## O₅Ru₂ (C2/c, no. 15)
r2SCAN meta-GGA results
current spin polarization along the optimal direction: 32 %
maximal altermagnetic spin-splitting energy: 0.39 eV
avg. altermagnetic splitting ΔE_avg: 0.088 eV
E(lowest non-altermagnetic order) − E(lowest altermagnetic order): 1.4 meV per magnetic atom

## BrIn₃Te₄ (Cc, no. 9)
r²SCAN+rVV10 results
magnetization M: 0.0 μB per atom

## wurtzite magnesium telluride, gap: G0W0, wavelength: 589, thickness: 500
r²SCAN+rVV10 results
calculated Kane parameter Ep for the transition across the lowest direct bandgap: 13.57 eV

## Gd₂Mn₂O₇ (Imma, no. 74)
classical Monte Carlo in a field (on HSE06's couplings and r²SCAN+U's moments) results
peak volumetric MCE entropy change (ΔB = 5 T): 113 mJ/(cm³ K)
peak specific magnetic entropy change (ΔB = 5 T): 15.8 J/(kg K)

## FeMo₂O₄ (I4₁/amd, no. 141)
r²SCAN+U results
bulk elastic modulus: 147 GPa

## MnPoO3 (Pbca)
r²SCAN+U results
E_f: -1.5 eV per atom

## BiLaO₅Ru (P2/m, no. 10)
r²SCAN+rVV10 results
E_f: -2.0 eV per atom

## CoGeMn (P4/nmm, no. 129)
r2SCAN meta-GGA results
theoretical density: 7.53 g/cm³
energy above the convex hull of competing phases: 45 meV/atom
crystal binding energy relative to isolated atoms: 4.14 eV per atom
total DOS at the Fermi energy: 0.47 per eV per atom

## AlInNi₂O₅ (P2₁/m, no. 11)
r²SCAN+U results
magnetization M: 0.0 μB per atom

## WNF (P3), no spin
r2SCAN meta-GGA results
E_f: -1.4 eV per atom

## BaCa₂O₃ (P3̄m1, no. 164)
r2SCAN meta-GGA results
magnetization M: 0.0 μB per atom

## GeS₄Zn₂(103) slab (I4̄, no. 82)
r2SCAN meta-GGA results
remark: may be polar
surface energy: 0.6 J/m^2